Crystal & Space group & System & Theory & Remark & Result \\
\hline
Zr3WN6 & Cmc21 & - & r²SCAN & - & net magnetization 0.00 Bohr magnetons per atom \\
orthorhombic Co(H$_2$PO$_2$)Cl·H$_2$O & Pbca & - & r²SCAN+rVV10 & - & maximum local magnetic moment 2.56 μ_B; volume magnetization μ$_{0M}$ 0.00 T; energy by which FM order is favored over the best competing order -6 meV per magnetic atom \\
monoclinic ZnCu$_2$SiTe$_2$S$_2$ & C2 & face: (3 0 -1) & a search for surface states (r²SCAN) & - & calculated total extent of surface states into the band gap 0.67 eV; calculated in-gap extent of occupied surface states above the bulk VBM 0.02 eV; calculated extent of unoccupied surface states into the band gap 0.65 eV \\
trigonal SnTe$_2$ & P$\bar{3}$m1 & (01$\bar{1}$2) slab & vdW-DF3-opt2 & - & work function 5.02 eV \\
TiSb3C8N8H20F24 & P1 & - & r²SCAN+rVV10 & the magnetic order is undecided & net magnetization 0.02 Bohr magnetons per atom \\
monoclinic Ta$_{11}$RhN$_{12}$ & C2 & (11$\bar{1}$) slab & r²SCAN & - & surface energy 2.27 J/m² \\
LaIr3Ge2 & P6/mmm & - & r²SCAN & - & V/N 17.7 A^3/atom \\
monoclinic Al$_7$BN$_8$ & Cm & Se$_\text{i}$ defect & the study of a defect (r²SCAN, against HSE06's band edges) & - & E$_{form}$ (mid-gap Fermi level, growth conditions favoring the defect) 5.45 eV; interstitial E$_f$ at E$_F$ = E$_g$/2 (elemental chemical potential) 5.26 eV \\
tetragonal Ga$_4$Sb$_3$As & I$\bar{4}$2m & - & r²SCAN+rVV10 & - & density ρ 5.56 g/cc; formation energy ΔE$_{cp}$ relative to the most competing phases 15 meV atom⁻¹; atomization energy per atom 3.20 eV per atom \\
tetragonal VNbBa$_2$O$_6$ & I4/mmm & share: 10 & HSE06 with 10% exact exchange & - & HSE06 gap at a Fock exchange fraction of 10% 0.12 eV \\
Ba2CuO2Cl2 & I4/mmm & - & r²SCAN+rVV10 & - & V/N 19.6 A^3/atom \\
monoclinic Al$_{11}$MnLa & C2/m & (001) slab & r²SCAN & - & molecular NH$_3$ adsorption energy (DFT, r2SCAN) -0.91 eV \\
tetragonal Al$_2$GeTe & I$\bar{4}$2d & - & r²SCANh & - & net magnetization 0.00 Bohr magnetons per atom \\
monoclinic AuAgO$_2$ & P2$_1$/c & - & HSE06 & - & calculated direct gap E$_g$^dir 2.10 eV \\
hexagonal Nb$_2$Zr$_3$Ge$_3$ & P6$_3$/mcm & O$_\text{i}$ defect & r²SCAN & - & interstitial oxygen binding energy 5.75 eV; V(host + one O atom) − V(host) -5.1 Å3; change in total magnetic moment of the cell on adding one O atom 0.00 μ_B \\
half-Heusler MgLiAs & - & - & r²SCAN+rVV10 & - & bulk modulus K 52 GPa \\